DFT (r2SCAN) predicts that Ni$_4$Sc$_5$Zn (#123) has an absorptive part of the interband relative permittivity at 3 eV of 12 and an absorptive part of the interband relative permittivity at 5 eV of 9.5.
DFT (r2SCAN) gives IrLa$_2$Rh$_3$Sn$_4$ (#115) a mean atomic volume of 21.8 Å3/atom.
DFT (r2SCAN) gives IrNV$_3$ (#63) a V 3d contribution to N(E$_F$) in states per eV per V atom of 1.02, an Ir 5d contribution to N(E$_F$) in states per eV per Ir atom of 0.42 and a N 2p contribution to N(E$_F$) in states per eV per N atom of 0.046.
r2SCAN+rVV10 predicts that BiCl$_4$Rb (#15) has a main component V$_{zz}$ of the EFG tensor at Rb of -2.68 ×10²¹ V/m², a η of the EFG at Rb of 0.77, an abs(C$_Q$) for Rb of 8.67 MHz, a highest zero-field quadrupole resonance frequency of the Rb nuclei of 4.74 MHz, a main component V$_{zz}$ of the EFG tensor at Bi of 8.12 ×10²¹ V/m² and a η of the EFG at Bi of 0.26.
DFT (r2SCAN) predicts that Ga$_4$La$_2$Pt$_3$Ti (#115) has a reflectance at 450 nm of 46 %, a reflectance at 550 nm of 52 %, a reflectance at 633 nm of 62 % and a reflectance at 650 nm of 62 %.
DFT (r2SCAN) gives Ag$_2$NpO$_4$ (#12) an electron effective mass m* of 5.30 m_0.
DFT (r2SCAN) gives YAl3C3 (P63/mmc) an average Bader volume per Y atom of 12.9 Å^3, an average Bader volume per Al atom of 4.5 Å^3 and an average Bader volume per C atom of 20.3 Å^3.
DFT (r2SCAN) gives Ni4Rh (I4/m) a Ni 3d contribution to N(E$_F$) in states per eV per Ni atom of 1.15 and a Rh 4d contribution to N(E$_F$) in states per eV per Rh atom of 0.65.
r2SCAN+rVV10 predicts that Ba$_3$S$_6$Sc$_2$ (#139) has an ab-plane effective electron mass of 0.66 m_0.
DFT (r2SCAN) predicts that Au$_4$Ba$_2$Ge$_3$Sn (#115) has a Sn 5p PDOS per atom integrated over occupied states of 2.9, a DOS-weighted average of E − E$_F$ over occupied Sn 5p states of -3.04 eV, a Ge 4s PDOS per atom integrated over occupied states of 1.7, a DOS-weighted average of E − E$_F$ over occupied Ge 4s states of -8.30 eV, a Ge 4p PDOS per atom integrated over occupied states of 3.2 and a DOS-weighted average of E − E$_F$ over occupied Ge 4p states of -2.92 eV.
DFT (r2SCAN) gives Al$_3$PtY$_2$ (#194) an absorptive part of the interband relative permittivity at 0.5 eV of 61, an absorptive part of the interband relative permittivity at 0.75 eV of 42, an absorptive part of the interband relative permittivity at 1 eV of 23, an absorptive part of the interband relative permittivity at 1.25 eV of 19, an absorptive part of the interband relative permittivity at 1.5 eV of 15 and an absorptive part of the interband relative permittivity at 2 eV of 21.
r2SCAN shifted to the HSE06 gap gives CrLi$_4$O$_{12}$Te$_2$V (#1) a refractive index at 589 nm for light polarized at 21° to b of 2.40, a 589 nm refractive index along an indicatrix axis inclined at 18° to a of 2.43 and a n at 589 nm along the indicatrix axis 28° from the crystallographic c axis of 2.64.
DFT (r2SCAN) gives RhSc$_4$Zr (#12) an E$_{form}$ of -0.33 eV/atom.
DFT (r2SCAN) gives Ag$_3$Sc$_4$ (#139) a Sc 3d PDOS per atom integrated over occupied states of 1.9, a DOS-weighted average of E − E$_F$ over occupied Sc 3d states of -1.22 eV, an Ag 4d PDOS per atom integrated over occupied states of 9.8 and a DOS-weighted average of E − E$_F$ over occupied Ag 4d states of -5.20 eV.
r2SCAN+rVV10 gives Cs2AgGaCl6 (Fm-3m) a mean atoms-in-molecules (AIM) charge on Cs of 0.87 e, a mean atoms-in-molecules (AIM) charge on Ag of 0.67 e, a mean atoms-in-molecules (AIM) charge on Ga of 1.67 e and a mean atoms-in-molecules (AIM) charge on Cl of -0.68 e.
DFT (r2SCAN) gives H$_2$Na$_2$SSe (#26) an energy separation between the two highest valence bands of 0.20 eV.